Simulation summary

OH-terminated disordered RuO<sub>2</sub> layer on Ru(0001) at 3.8 OH/nm², modelling native ruthenium oxide, reaction C4H12NSi* + H2 → C4H13NSi + H* at a full inhibitor layer of bis(dimethylamino)dimethylsilane (bound by SiMe2(NMe2)2 + H* → SiC4H12N* + C2H7N; 1.9 per nm²), 1.57 nm² supercell, gas pressure 10 Pa by transition-state theory on rev-vdW-DF2//r2SCAN+rVV10 (remark: r2SCAN+rVV10 missed its lab check on layers' densities and losses; its electronic state is in doubt; one patch of a glass that a learned potential made; the loss may only thin the layer; the reference surface relaxed to a lower form; with estimated vibrations) → log10 of net reaction events per site per second at 150 °C, disregarding competing reactions -19.5, log10 of net reaction events per site per second at 250 °C, disregarding competing reactions -15.1, log10 of net reaction events per site per second at 350 °C, disregarding competing reactions -12.1, log10 of net reaction events per site per second at 450 °C, disregarding competing reactions -9.9
bare TiN(100), reaction Mo(CO)6 → Mo(CO)5* + CO* at a full inhibitor layer of butyltrihydroxysilane (bound by Si(nBu)(OH)3 → SiC4H11O3* + ½ H2; 5.6 per nm²), less one molecule per cell,, 1.78 nm² cell, gas at 10 Pa by transition-state theory on optB88-vdW//r2SCAN+rVV10 (remark: not checked against measurements; a surface atom is drawn up, over an unknown barrier; from a constrained structure, not a true saddle; its electronic state is in doubt; the final products' energy is unknown; with estimated vibrations) → log10 of net reaction events per site per second at 150 °C, disregarding competing reactions -68.9, log10 of net reaction events per site per second at 250 °C, disregarding competing reactions -56.1, log10 of net reaction events per site per second at 350 °C, disregarding competing reactions -47.4
amorphous MoO3 with 4.1 OH per nm² (a model of molybdenum's native oxide), reaction [C2H5O]* + MoO2Cl2 → Cl* + [C2H5O]MoO2Cl at a full inhibitor layer of ethanol (bound by EtOH + OH* → C2H5O* + H2O; 3.4 per nm²), less one molecule per cell,, 1.46 nm² cell, gas at 10 Pa by transition-state theory on rev-vdW-DF2//r2SCAN+rVV10 (remark: not checked against measurements; from a constrained structure, not a true saddle; in the adsorbed product the ligand only bridges to the surface; one patch of a glass that a learned potential made; the constraint may raise the top; the products lie above the transition state; with estimated vibrations) → log10 of net reaction events per site per second at 250 °C, disregarding competing reactions -0.2, log10 of net reaction events per site per second at 400 °C, disregarding competing reactions -0.4, log10 of net reaction events per site per second at 550 °C, disregarding competing reactions -0.5
clean (100) facet of Cu, reaction Hf(NMe2)4 → C8H23HfN4* + H* (by C-H scission; Hf(NMe2)4 = tetrakis(dimethylamido)hafnium) at a full inhibitor layer of aniline (bound by aniline → C6H6N* + ½ H2; 3.9 per nm²), 1.01 nm² supercell, gas pressure 10 Pa by transition-state theory on r2SCAN+rVV10 (remark: not checked against measurements; assumes that the H is carried off; with estimated vibrations) → log10 of net reaction events per site per second at 150 °C, disregarding competing reactions -18.6, log10 of net reaction events per site per second at 250 °C, disregarding competing reactions -16.1, log10 of net reaction events per site per second at 350 °C, disregarding competing reactions -14.4